| Compound | Space group | Theory | Bulk modulus B [GPa] |
|---|---|---|---|
| Ba3Sr3ZrO8 | C2/m, no. 12 | r²SCAN | 85 |
| Co4Ni | I4/m, no. 87 | PET-OMat-S (machine-learned potential) | 169 |
| LaRhGe | P63/mmc | PBEsol | 102 |
| Y3PtAl3Si2 | P-62m, no. 189 | r²SCAN | 106 |
| In5SbP2S3 | Pmm2, no. 25 | PET-OMat-S (machine-learned potential) | 31 |
| Ta4MoRuC2N4 | Cm, no. 8 | PET-OMAD-S (machine-learned potential) | 251 |
| Sr3CaPt2Pd | R3m, no. 160 | PBEsol | 49 |
| La12PdAuIn4 | P-62m | HSE06 | 38 |
| B2Si2Ge2AsP | P-4, no. 81 | PET-OMat-S (machine-learned potential) | 102 |
| HfNb2Ge | Cmcm, no. 63 | PBEsol | 167 |
| RuPdGa2 | Fm-3m, no. 225 | PBEsol | 196 |
| ordered LuSe0.5S0.5 | P4/mmm, no. 123 | PET-MAD-S 1.6 (machine-learned potential) | 95 |
| BaAg3Sb2 | C2/m, no. 12 | PBEsol | 57 |
| GaSBr | Pmn21, no. 31 | MACE-MPA-0+D3(BJ) (machine-learned potential) | 17 |
| SrPtSn3 | Fmm2, no. 42 | SevenNet-l3i5 (machine-learned potential) | 65 |
| BaCaCdAs2 | Cmc21 | PBEsol | 46 |
| WMo2Ru3 | P-6m2, no. 187 | PBEsol | 311 |
| TiNbMoZn | P4mm, no. 99 | SevenNet-l3i5 (machine-learned potential) | 155 |
| LaYMg4Cd2 | P4/mmm, no. 123 | PBEsol | 47 |
| LaGaTeS | Pm, no. 6 | PBEsol | 55 |
| Na2CdSTe | P3m1 | PET-OMat-S (machine-learned potential) | 25 |
| La4SiGeBr4 | P2/m, no. 10 | rev-vdW-DF2 | 25 |
| Hf2Cu2Ga | P4/mbm, no. 127 | MACE-MPA-0 (machine-learned potential) | 114 |
| Y3RuIn3Ge2 | P-62m, no. 189 | PET-OMAD-S (machine-learned potential) | 84 |